Calculated properties

optB88-vdW//rev-vdW-DF2 predicts that the reaction Ta(NH2)(Cp)* → Ta(Cp)* + NH2* on N-terminated ε-TaN(10-11) (remark: the same calculation in rev-vdW-DF2 missed its lab check) has an activation energy from the adsorbed reactant of 0.49 eV. HSE06-D3(BJ)//r2SCAN+rVV10 gives the reaction Al(CH3)2* + F* → Al vacancy + AlF(CH3)2(g) at a top Al atom (originally bonded to 2 O and 2 F) on amorphous Al2O3 with 7.2 F per nm² (1.11 nm² cell) (remark: not checked against measurements; a state may be metastable; one patch of a glass that a learned potential made; the surface is metastable, as it has a lower form) an E_des of the etch product of 2.73 eV. r2SCAN+rVV10 gives the etch step (*Ge)(*Si)SiCl2 + Cl(g) → (*Si)SiCl3 + *Ge• (Cl• breaking the Si-Ge back bond, from the Si side; once the site has reacted with 1 Cl2) on Si₀.₅Ge₀.₅(100)-(2×1) with one Cl per dimer atom (simulation cell with a 1.22 nm² cross-section parallel to the surface) (remark: this method missed its lab check on barriers; includes the strain of a crowded layer; its electronic state is in doubt; one random arrangement of the alloy; semilocal DFT tends to lower or remove radicals' barriers; the saddle covers only a later part of the step; the saddle covers only part of the step) a reverse reaction barrier of 0.85 eV. DD-PBE0 on r2SCAN geometries gives Al_i in amorphous ZrSiO₄ (charge state +3, EF at midgap, averaged over the lowest-energy site of each cell) (remark: not checked against measurements; a learned potential made the glass) a solution energy relative to a free Al atom of -8.22 eV. LDA predicts that rock-salt GaN co-doped with 16.7 at.% Mg and 16.7 at.% Zr (cation basis) (stress-free, Ga₃₂Mg₈Zr₈N₄₈ SQS supercell, one configuration) (remark: the same calculation in r2SCAN+rVV10 missed its lab check) has an energy relative to the wurtzite phase of 370.2 meV per formula unit. r2SCAN gives an In atom (bonded to 5 O; 3.77 Å from the defect) at an O vacancy (charge +2; the missing O was bonded to 3 In; nearest metals In at 2.2 Å, In at 2.4 Å, In at 2.6 Å, In at 3.2 Å and In at 3.6 Å) in In₂O₃ with an amorphous structure (remark: not checked against measurements; a learned potential made the glass; without the cell's charged background, about 0.2 eV higher per unit of positive charge; with the core hole its sign may differ) an initial-state In 1s core-level binding energy shift relative to the In average in the defect-free film of -0.10 eV and a defect-induced initial-state shift in the In 1s binding energy of the same atom of -0.13 eV. RPBE//rev-vdW-DF2 predicts that SiH₂OH* → SiH₂* + OH* on Mo(111) (remark: not checked against measurements) has a surface reaction energy ΔE, each adsorbate in its own cell of -0.12 eV. a mean-field microkinetic model on optB88-vdW//rev-vdW-DF2 (worse than guessing on published processes) gives thermal ALD of TiAl on Al-terminated γ-TiAl(110) from Ti(CH3CH(CH3)O)4, then Al(CH3)2Cl, then H2 (doses: 10 Pa for 2 s then 100 Pa for 10 s then 100 Pa for 10 s, with 5 s purges) (remark: this model missed its lab check; the model has no sink for the precursor's carbon, so any that stays limits growth; some by-products' volatility is assumed; saturation is unsure, as dense layers rebuild the surface; no growth of TiAl, with solid TiC favoured; that may be false, as this functional puts deposition too far uphill) a net Al GPC at 200 °C of 0.00 atoms/nm² and a net Ti GPC at 200 °C of 0.00 atoms/nm². ωB97X-D3(BJ) gives gaseous Mn(MeCp)(CO)2 (name: dicarbonyl(methylcyclopentadienyl)manganese) (remark: a ground state's spin is unsure) a net Hirshfeld charge on the Mn atom of 0.07 e, a total Hirshfeld charge of the CH₃C₅H₄ fragment of 0.01 e, a charge per CO ligand (Hirshfeld) of -0.04 e, a Hirshfeld spin population ρ_spin(Mn) of 1.83, a sum of Hirshfeld atomic spin populations over the methylcyclopentadienyl (MeCp) ligand of 0.05 and a Hirshfeld spin population per carbonyl ligand of 0.06. PBEsol predicts that C on the O site of o-Hf₀.₅Zr₀.₅O₂ sandwiched between TiN(111) electrodes having 5.6 more O per nm² (mixed Ti/Zr site (3 Ti, 1 Zr), 1.4 Å from the electrode's outermost plane at interface 2, 6.3×10¹³ cm⁻²) (remark: one site in one model; the oxide holds a little charge at the Fermi level; only its sign was checked against measurements) has an electron barrier shift (positive for an increase in effective work function) of 0.10 eV. PBEsol on r2SCAN+rVV10 geometries gives perovskite SrTiO3 with 2 Y for Sr and 1 Sr vacancy in 8 formula units (lowest arrangement found, stress-free, space group Pmm2, pseudocubic axes a ≤ b ≤ c) (remark: not checked against measurements) a ⟨Z*aa⟩ of Ti of 6.78 e, a bb component of the Born effective charge tensor averaged over Ti sites of 6.79 e, an average Born effective charge of Ti along the c axis of 5.17 e, a ⟨Z*aa⟩ of O of -3.12 e, a bb component of the Born effective charge tensor averaged over O sites of -3.12 e and an average Born effective charge of O along the c axis of -2.58 e. r2SCAN on r2SCAN+rVV10 geometries predicts that the 2-cation-layer free-standing (111) slab of cubic P4̄3m ZrO₂ (uncovered surfaces) (remark: not checked against measurements) has a parent-crystal ΔE vs. bulk monoclinic (P21/c) of 112.2 meV per cation. rev-vdW-DF2//r2SCAN+rVV10 predicts that the etch step *IrF3 + *F → IrF4(g) (the Ir is an adatom, and takes F from the terrace) on Ir(111) at a terrace loading of 3.9 F/nm² (simulation cell with a 1.02 nm² cross-section parallel to the surface) (remark: not checked against measurements; the open-shell product is less sure) has an energy change of reaction through to fully separated products of 2.83 eV, an E_des(product) of 2.29 eV and a desorption energy of the gas-phase product from its most stable adsorbed configuration found of 2.37 eV. ωB97M-V//ωB97X-D3(BJ) gives gaseous Ir(CO)2(NO) (name: dicarbonyl(nitrosyl)iridium) (remark: not checked against measurements) a vertical ionisation energy (VIE) of 8.86 eV, an IP_ad of 8.38 eV, a vertical EA of 1.92 eV, an EA_ad of 2.13 eV and a vertical detachment energy of the anion of 2.35 eV. HSE06-D3//r2SCAN+rVV10 predicts that adsorption system of CH₂ on hydroxylated HfO₂(1̄11) (monoclinic phase), 2.3 terminal and 2.3 bridging OH nm^-2 (coverage 0.76 per nm², reacted: CH3 (with H from the surface, on O)) (remark: not checked against measurements; other products may be lower) has a reactive adsorption energy E_ads vs. gas-phase adsorbate (more negative = stronger binding) of -3.99 eV. HSE06 predicts that interstitial O in amorphous In-Ga-Zn oxide (In:Ga:Zn = 4:2:3) (at a site where it rests at charge 0 as a peroxide ion, with O bonded to Ga at 1.96 Å, In at 2.19 Å, and O bonded to In at 2.09 Å, Zn at 2.19 Å, In at 2.64 Å, Fermi level at the conduction band minimum, against ½O2) (remark: a learned potential made the glass; not checked against measurements, and a related check on crystals missed; a single hole may be bound too weakly; one site in one model; includes a lasting rearrangement of the glass) has an E_form, charge state -1 of 0.23 eV. RPBE//r2SCAN+rVV10 gives the etch step COF2(g) → COF (on 1 O) + F (on 1 W) (COF2 breaking its C-F bond) on WO₃(001) (monoclinic phase, bare surface) (simulation cell with a 1.08 nm² cross-section parallel to the surface) (remark: not checked against measurements) an E_ads before reaction (negative = bound) of 0.15 eV and an E(product) − E(separated reactants) of 1.24 eV. CCSD(T)//PBE0-D3(BJ) gives the gas-phase reaction SnMe3(iPr-amd) → SnMe3 + iPr-amd (iPr-amd: N,N'-diisopropylacetamidinato) (remark: not checked against measurements) a bond dissociation enthalpy, ΔH_298 of 312.2 kJ mol⁻¹. ωB97X-D3(BJ) predicts that gaseous InFI⁺ (singlet, cation of: fluoroiodoindium) has a d(In–F) of 1.864 Å, a d(In–I) of 2.488 Å and a F–In–I valence angle of 180 deg. PBEsol predicts that a vacancy of Ni in NiSi2 [Fm-3m] (remark: not checked against measurements) has a defect relaxation volume of -5.9 Å3, a strain derivative of the formation energy under tensile biaxial strain in the (001) plane of 34 meV/% and a slope of defect formation energy vs. axial tensile strain, uniaxial stress in the [100] direction of 10 meV/%. r2SCAN predicts that one O atom captured by the Ti monovacancy in orthorhombic TiSi [#62] (O with 1 Si and 2 Ti neighbors, incl. vacancy formation, μ_O from H₂O with H₂ released, μ_Ti from pure Ti) (remark: not checked against measurements) has an E_sol (no ZPE) of 3.59 eV and a zero-point-corrected energy of solution ΔE_sol of 3.36 eV. r2SCAN ΔSCF predicts that an O atom (neighbours In at 2.16 Å (which has 6 O), In at 2.19 Å (6 O), In at 2.20 Å (4 O), In at 2.24 Å (6 O); 3.47 Å from the defect) at interstitial H (charge -1; as H on metal; nearest metals Zn at 1.8 Å, In at 1.8 Å, In at 2.6 Å, In at 3.2 Å and Ga at 3.3 Å) in InGaZnO₄ with an amorphous structure (remark: not checked against measurements; a learned potential made the glass; usually not the lowest form at this charge; includes a lasting rearrangement of the glass; without the cell's charged background, about 0.2 eV higher per unit of positive charge) has an oxygen 1s core-level binding energy minus its mean value in the film without defects of -0.55 eV. rev-vdW-DF2 gives an ordered monolayer of the amine C12H27N (R-NH2 → RNH2*, R = dodecyl) on clean Ru(0001) single-crystal surface (5.29 molecules/nm², 1 per cell) a number of gauche dihedrals in the tail chains of 0 per cell, a mean number of surface anchoring bonds of 1 per molecule and a length of the bond between the molecule's nitrogen atom and the surface ruthenium atom of 2.22 Å. ωB97M-V//ωB97X-D3(BJ) gives the gas-phase ion-pair formation e⁻ + Rh(MeCp)(cod) → Rh(cod)⁺ + MeCp⁻ + e⁻ (cod: 1,5-cyclooctadiene) (remark: not checked against measurements) a thermochemical onset at 0 K of 8.26 eV. LAK + Landauer transport predicts that the bcc Mo/fcc Ir heterointerface with Mo(110) ∥ Ir(111) as the contact planes (stacking from bottom to top, 14:15 coincidence cell, strain ≤ 1.1%, close-packed rows rotated by 11° from one crystal to the next) (remark: the same calculation in r2SCAN missed its lab check; an idealized interface) has an ASR (area-specific resistance) of 1.05 fΩ m², an electron reflection coefficient R (mean), bottom Mo side incidence of 49.7 %, a mean reflection coefficient for electrons arriving from the top Ir layer of 69.3 % and a Landauer conductance divided by cross-sectional area of 0.5675 ×10¹⁵ S/m². HSE06-D3(BJ)//r2SCAN+rVV10 gives the reaction O-H* + MoCl5 → O-MoCl4* + HCl (first ligand exchange) on α-cristobalite SiO₂(101) surface with a single-silanol density of 4.9 nm⁻² (cell cross-section 1.63 nm² parallel to the surface) (remark: r2SCAN+rVV10 missed its lab check on barriers) an activation energy with respect to the adsorbed reactant of 0.52 eV, an ETS relative to separated reactants of -0.49 eV, a reverse activation barrier with an intermediate as starting state of 0.66 eV and an overall reaction barrier, maximum energy rise from any state to a subsequent state, including product desorption of 0.52 eV. optB88-vdW//rev-vdW-DF2 gives orthorhombic RuP [#62] (remark: not checked against measurements; has imaginary modes) a formation enthalpy at 298 K including harmonic vibrational contributions, with solid Ru and black phosphorus as reference states of -0.499 eV/atom. HSE06 gives interstitial Na in α-TeO2 [P41212] (remark: the carriers may be the host's own; a lower state may be missing; a further charge may be stable; this method missed its lab check) an only stable charge state q of 1 e. CCSD(T)//ωB97X-D3(BJ) predicts that the gas-phase dissociation AlH2(OMe) → AlH(OMe) + H (remark: not checked against measurements) has a bond dissociation energy D_0 of 3.60 eV. optB86b-vdW on r2SCAN geometries gives Li solute in hexagonal WC [#187] (chemical-potential range limited by precipitation of the pure elements or by vacancies forming spontaneously, without other compounds as competing phases) (remark: the same calculation in r2SCAN missed its lab check) an activation energy for W-vacancy-mediated diffusion at equilibrium under W-rich conditions, referenced to the most stable site of 10.68 eV and a Q (V_W mechanism, equilibrium, C-rich, from the most stable site) of 9.70 eV. ωB97M-V/SMD//B3LYP-D4 with 12 explicit outer waters predicts that the aqueous equilibrium [Y(H2O)8]³⁺ + C3H2O4²⁻ ⇌ [Y(C3H2O4)(H2O)5]⁺ + 3 H2O (ligand, in any protonation state: malonate) (remark: this method missed its lab check; the method's mean absolute error on like measurements is 1.8 log units) has a log K for binding at 25 °C of 7.7 and a standard free energy of reaction (ΔG°_r, 25 °C) of -43.8 kJ mol⁻¹. LDA gives Gd-doped polar orthorhombic HfO₂ (Pca2₁) with Gd on 6.25% of cation sites and charge-compensating vacancies on 1.56% of O sites (fully relaxed, one Hf₃₀Gd₂O₆₃ special quasirandom structure (SQS), single-domain, x_1 along the long axis and x_3 along P, with P referenced to fluorite) (remark: not checked against measurements) an e33 of -1.47 C m⁻², an e31 of -1.08 C m⁻², an e32 of -1.36 C m⁻², an e15 of -0.12 C m⁻² and an e24 of 0.68 C m⁻².